First-principles data

[hybrid DFT (HSE06)] Hf4RhPd (P4/mmm): volume per atom = 19.1 Å³/atom
[DFT-PBEsol] CuAu2SbSe4 (I-4): calculated band gap = 0.00 eV
[DFT (r2SCAN)] B20 RuGe: volume per atom = 14.3 Å³/atom
[hybrid DFT (HSE06)] LaRh2Pd4 (I4/mmm): volume per atom = 17.0 Å³/atom